formula	space group	system	theory	remark	result
GaSb	F-43m	compression ∥ [110], all other σ_ij = 0	DFT-r2SCAN	-	relative volume change at 12% compressive strain -6.9 %; relative volume change at 14% compressive strain -7.8 %; relative volume change at 14.6% compressive strain -8.0 %; relative volume change at 16% compressive strain -7.9 %
BaF2	Fm-3m	fluorite structure, uniaxial tension along [110], all other stress components relaxed	DFT-r2SCAN	-	volume change at 15% tensile strain 7.1 %
PtAl2	Fm-3m	C1 structure, uniaxially strained normal to (110) with the lateral cell frozen	DFT-r2SCAN	past the first instability in r2SCAN	volume change at 18% tensile strain 18.0 %; volume change at 21% tensile strain 21.0 %; volume change at 24% tensile strain 24.0 %; volume change at 27% tensile strain 27.0 %
Si2N2O	Cmc2_1	sinoite structure, axes c < b < a, shear on (001) along [010], other stresses relaxed	DFT-r2SCAN	-	volume strain ε_V under 21% applied shear strain -2.2 %; volume strain ε_V under 22.8% applied shear strain -2.3 %; volume strain ε_V under 23.2% applied shear strain -2.3 %; volume strain ε_V under 23.6% applied shear strain -2.3 %; volume strain ε_V under 24.1% applied shear strain -2.2 %; volume strain ε_V under 24.5% applied shear strain -3.3 %
TaN	P-62m	ε-phase, shear system (01-10)[0001], fully relaxed except for the applied shear stress	DFT-r2SCAN	past the first instability in r2SCAN	volume strain ε_V under 21% applied shear strain 3.3 %; volume strain ε_V under 24.5% applied shear strain 4.3 %; volume strain ε_V under 28% applied shear strain 5.3 %; volume strain ε_V under 31.5% applied shear strain 6.1 %
Ni3Sn4	C2/m	Ni3Sn4-type structure, axes b < c < a, β = 105°, in shear on (100) along [010], other stresses relaxed	DFT-r2SCAN	-	volume strain ε_V under 1.4% applied shear strain 0.0 %; volume strain ε_V under 3.5% applied shear strain 0.1 %; volume strain ε_V under 7% applied shear strain 0.3 %; volume strain ε_V under 10.5% applied shear strain 0.6 %; volume strain ε_V under 14% applied shear strain 1.1 %; volume strain ε_V under 17.5% applied shear strain 1.8 %
RuSi	Pm-3m	stretched along [211], otherwise unconstrained	DFT-r2SCAN	-	volume change at 1% tensile strain 0.3 %; volume change at 2.5% tensile strain 0.9 %; volume change at 5% tensile strain 1.9 %
Nb	Im-3m	sheared along [11-1] on (112), cell otherwise free to relax	DFT-r2SCAN	the structure may change to another form before the highest stress	volume strain ε_V under 8.8% applied shear strain 0.1 %; volume strain ε_V under 10.5% applied shear strain 0.2 %; volume strain ε_V under 14% applied shear strain 0.4 %; volume strain ε_V under 17.5% applied shear strain 0.7 %; volume strain ε_V under 21% applied shear strain 1.1 %; volume strain ε_V under 24.5% applied shear strain 1.5 %
Ge	Fd-3m	ordered alloy with Bi on 1 of 16 Ge sites, neutral Ge15Bi cell of symmetry F-43m, in tension along [111], other stresses relaxed	DFT-r2SCAN	-	volume change at 11.9% tensile strain 7.7 %
WS2	P6_3/mmc	2H polytype, [2-1-10] uniaxial tension, all other stress components zero	r²SCAN+rVV10	-	volume change at 1% tensile strain 0.6 %; volume change at 2.5% tensile strain 1.5 %; volume change at 5% tensile strain 2.9 %; volume change at 7.5% tensile strain 4.1 %; volume change at 10% tensile strain 5.2 %; volume change at 12.5% tensile strain 6.1 %
AlAs	F-43m	sheared along [1-10] on (110), cell otherwise free to relax	DFT-r2SCAN	-	volume strain ε_V under 21% applied shear strain -1.5 %; volume strain ε_V under 24.5% applied shear strain -2.1 %; volume strain ε_V under 28% applied shear strain -2.8 %; volume strain ε_V under 31.5% applied shear strain -3.7 %; volume strain ε_V under 35% applied shear strain -4.6 %; volume strain ε_V under 38.5% applied shear strain -5.8 %
VN	Fm-3m	in shear on (110) along [1-10], other stresses relaxed	DFT-r2SCAN	in r2SCAN the structure is unstable, or nearly so, even before it's strained; run without spin, though a magnetic state lies lower at the highest stress	volume strain ε_V under 21% applied shear strain 6.1 %; volume strain ε_V under 24.5% applied shear strain 7.9 %; volume strain ε_V under 28% applied shear strain 9.7 %
Y2O3	Ia-3	C-type structure, uniaxial tensile stress along [100]	DFT-r2SCAN	past the first instability in r2SCAN	volume change at 20% tensile strain 9.0 %; volume change at 20.6% tensile strain 9.2 %; volume change at 21.2% tensile strain 9.5 %; volume change at 22.5% tensile strain 9.5 %; volume change at 23.1% tensile strain 9.5 %; volume change at 23.8% tensile strain 9.5 %
Co	P6_3/mmc	equitriaxial tensile stress state	DFT-PBEsol	-	volumetric strain at 0.8% mean normal strain 2.4 %; volumetric strain at 2% mean normal strain 6.1 %; volumetric strain at 4% mean normal strain 12.5 %; volumetric strain at 6% mean normal strain 19.1 %
CdSe	P6_3mc	wurtzite phase, under uniaxial tensile stress in the [2-1-10] direction	DFT-r2SCAN	-	volume change at 23.1% tensile strain -5.2 %
CeO2	Fm-3m	fluorite structure, uniaxial tension along [100], all other stress components relaxed	DFT-r2SCAN	run without spin, though a magnetic state lies lower at the highest stress; past the first instability in r2SCAN	volume change at 22.5% tensile strain 14.8 %; volume change at 25% tensile strain 16.9 %; volume change at 27.5% tensile strain 19.0 %; volume change at 30% tensile strain 21.2 %; volume change at 32.5% tensile strain 23.6 %; volume change at 35% tensile strain 26.1 %